DFT results

With ωB97M-V/SMD//B3LYP-D4 with no outer waters, we obtain for the [Hg(NH3)5]²⁺ complex in water (trigonal bipyramidal, S = 0) a lowest Wiberg bond order from Hg to ammonia of 0.14 and a highest Wiberg bond order from Hg to ammonia of 0.18.